Calculated properties

Task: estimate the r²SCAN with spin-orbit coupling result for Na2Te (space group Fm-3m).
Answer: r2SCAN valence-band split-off energy 0.744 eV, spin splitting at the top of the valence band with the r2SCAN meta-GGA 0.000 meV, valence-band-edge Rashba constant calculated with r²SCAN 0.00 eV Å, r2SCAN spin splitting at the conduction band minimum 0.000 meV and r2SCAN Rashba coefficient α$_R$ at the CBM 0.00 eV Å

Q: What does r²SCAN with spin-orbit coupling give for Cd6PdO8 (space group Fm-3m)?
A: The r2SCAN valence-band split-off energy is 0.068 eV, the spin splitting at the top of the valence band with the r2SCAN meta-GGA is 0.000 meV, the valence-band-edge Rashba constant calculated with r²SCAN is 0.00 eV Å, the r2SCAN spin splitting at the conduction band minimum is 0.000 meV and the r2SCAN Rashba coefficient α$_R$ at the CBM is 0.00 eV Å.

Q: What does r²SCAN with spin-orbit coupling give for ordered Mg$_{0.5}$Hg$_{0.5}$Se (space group P$\bar{4}$m2)?
A: The r2SCAN valence-band split-off energy is 0.318 eV, the spin splitting at the top of the valence band with the r2SCAN meta-GGA is 5 meV, the valence-band-edge Rashba constant calculated with r²SCAN is 0.32 eV Å, the r2SCAN spin splitting at the conduction band minimum is 0.000 meV and the r2SCAN Rashba coefficient α$_R$ at the CBM is 0.10 eV Å.

Q: What does r²SCAN with spin-orbit coupling give for stannite Cu$_2$ZnSiTe$_4$?
A: The r2SCAN valence-band split-off energy is 0.514 eV, the spin splitting at the top of the valence band with the r2SCAN meta-GGA is 0.000 meV, the valence-band-edge Rashba constant calculated with r²SCAN is 0.15 eV Å, the r2SCAN spin splitting at the conduction band minimum is 21 meV and the r2SCAN Rashba coefficient α$_R$ at the CBM is 0.54 eV Å.

Q: What does r²SCAN with spin-orbit coupling give for half-Heusler ScPdBi (space group F$\bar{4}$3m)?
A: The r2SCAN valence-band split-off energy is 0.495 eV, the spin splitting at the top of the valence band with the r2SCAN meta-GGA is 0.000 meV, the r2SCAN spin splitting at the conduction band minimum is 27 meV, the r2SCAN Rashba coefficient α$_R$ at the CBM is 0.44 eV Å and the fraction of the CBM spin texture along a single axis (r2SCAN) is 50 %.